First-principles data

- CH2CH(CH2)O on Mo(321): rev-vdW-DF2 shortest C-Mo distance (adsorbate C, surface Mo) 2.27 Å, shortest O-Mo distance (adsorbate O, surface Mo) 2.08 Å, longest carbon-hydrogen bond length in the adsorbate 1.12 Å, maximum C–C bond distance in the adsorbate 1.56 Å, adsorbate C–O bond length 1.49 Å